crystal	space group	theory	remark	energy relative to the I41/a structure [meV/atom]
dreyerite (BiVO4)	-	PBEsol	doubtful: it includes the strain energy of another functional's geometry	-1.02
MgCu2O4	R3m, rhombohedral	MACE-MPA-0 (machine-learned potential)	-	60.34
ordered Hf0.5Zr0.5O2	R-3m, rhombohedral	SevenNet-l3i5 (machine-learned potential)	-	29.83
TiNbO4	I-4m2	LAK	doubtful: it includes the strain energy of another functional's geometry	-72.04